Computed values

formula, symmetry, method, remark, result
Zn₃SSeTe, "Cm, monoclinic", PBEsol, doubtful, one-third of the trace of the high-frequency dielectric tensor 7.642; orientationally averaged refractive index in the long-wavelength limit 2.764
BeCd₃Te₄, "P4̄3m, cubic", r2SCAN, -, one-third of the trace of the high-frequency dielectric tensor 7.428; orientationally averaged refractive index in the long-wavelength limit 2.725; extraordinary minus ordinary refractive index 0.000
In₃Al₂P₃As₂, "R3m, rhombohedral", PBEsol, doubtful, "one-third of the trace of the high-frequency dielectric tensor 10.86; mean phonon thermal conductivity κ_ph at a temperature of 300 K 16.96 W/mK; κ_L (⊥ c, 300 K) 20.62 W/mK; lattice thermal conductivity in the c direction at 300 K 9.655 W/mK; orientation-averaged phonon thermal conductivity at 300 K for isotopically pure material 17.00 W/mK; orientationally averaged refractive index in the long-wavelength limit 3.295"
B₃P₂Sb, "Imm2, orthorhombic", PBEsol, doubtful, one-third of the trace of the high-frequency dielectric tensor 10.48; orientationally averaged refractive index in the long-wavelength limit 3.238